DFT results

Q: What does optB88-vdW give for Ni7Cu (space group Fm-3m)?
A: The magnetic moment is 0.47 μ_B/atom.

Q: What does DFT-PBEsol give for Fe2NiPd (space group Cmmm) (with the lattice vectors of Fe2PtPd)?
A: The magnetic moment is 1.69 μ_B/atom.

Task: estimate the optB86b-vdW result for InNiVBr6 (space group P312) (remark: not the ground state).
Answer: magnetic moment 0.44 μ_B/atom

Q: What does TPSS give for Co2AlSi (space group Fm-3m) (+1.6% biaxial strain in the (110) plane, other dimensions held)?
A: The magnetic moment is 0.30 μ_B/atom.

Q: What does DFT-PBEsol give for Mn2NiMoO6 (space group R3)?
A: The magnetic moment is 0.69 μ_B/atom.

Task: estimate the DFT (LDA) result for CaRh2O6 (space group P-31m).
Answer: magnetic moment 0.18 μ_B/atom

Q: What does mBEEF give for GdAg2Si2 (space group I4/mmm)?
A: The magnetic moment is 0.00 μ_B/atom.

Task: estimate the r²SCAN+rVV10 result for CaRuO4 (space group I41/a).
Answer: magnetic moment 0.00 μ_B/atom

Task: estimate the DFT-PBEsol result for Pr2Mn4Si3Ge (space group Amm2) (remark: doubtful).
Answer: magnetic moment 1.03 μ_B/atom

Q: What does DFT-PBEsol give for FeIn2Si (space group P63/mmc)?
A: The magnetic moment is 0.23 μ_B/atom.

Task: estimate the DFT-PBEsol result for GeCu2O4 (space group Fddd) (+2% (110) biaxial strain) (remark: doubtful: it relaxed to a cell whose proportions differ from the given one's by over 8%).
Answer: magnetic moment 0.00 μ_B/atom

Q: What does DFT (r2SCAN) give for MnZnSn2O6 (space group R3)?
A: The magnetic moment is 0.50 μ_B/atom.

Q: What does PBEsol+SOC give for Mg3Zn3Y4Mn2 (space group I4/mmm)?
A: The magnetic moment is 0.54 μ_B/atom.

Q: What does optB88-vdW give for Sr2Mn2SnGe (space group Imma) (remark: not the ground state)?
A: The magnetic moment is 1.18 μ_B/atom.

Q: What does DFT (r2SCAN) give for NiWO4 (space group P2/c) (-3% (100) biaxial strain) (remark: not the ground state)?
A: The magnetic moment is 0.33 μ_B/atom.

Task: estimate the DFT (r2SCAN) result for Ba2MnZn2As2O2 (space group I4/mmm) (-0.5% (001) biaxial strain).
Answer: magnetic moment 0.54 μ_B/atom